Nb2O5 with an amorphous structure, reaction Nb-O + CH3OH → Nb-OCH3 + H-O of one molecule with one Nb-O bond, in the product, at one 1.8 Å Nb–O bond picked for a low product, with the attacked Nb bonded to 5 O, and the leaving O to 2 Nb at 142° to the bond by r2SCAN+rVV10 (remark: a learned potential made the glass; other bonds change too; the attacked bond doesn't fully break) => attacked-Nb Bader charge 2.87 e, Bader effective charge of the departing O atom -1.25 e, Bader charge of the molecule-derived O -1.18 e, AIM charge on the hydrogen atom being transferred 0.63 e